First-principles data

Formula & Symmetry & Case & Functional & Result \\
\hline
BiSbOTe2 & Cmc21 & - & MACE-MPA-0+D3(BJ) (machine-learned potential) & lowest optical phonon at the zone centre (negative if imaginary) -67.83 cm⁻¹ \\
rhombohedral AlNb3Ru4 & R-3m, rhombohedral & - & PET-MAD-S 1.6 (machine-learned potential) & bulk modulus 193 GPa \\
monoclinic ordered FeI2.5Br0.5 & Cm, monoclinic & on the lattice of Ir2I5Br & r2SCAN+rVV10 & net moment 1.2 μB per atom \\
tetragonal CdN2Si & I-42d, tetragonal & - & HSE06 & lattice constant a 4.795 Å; lattice constant c 8.178 Å; density 5.954 g/cm³; mean distance to the nearest neighbour 1.879 Å; shortest distance from Cd to its first shell of neighbours 2.278 Å; longest distance from Cd to its first shell of neighbours 2.278 Å \\